Computed values

4H-SiC (P63mc), Pd on the Si site, 4H phase, S = 3/2 center at the Si h site, net charge -1 e, local symmetry close to C_3v / r2SCAN on HSE06 geometries / sum of C atomic spin populations 1.71 electrons / sum of Pd atomic spin populations 0.97 electrons / sum of Si atomic spin populations 0.32 electrons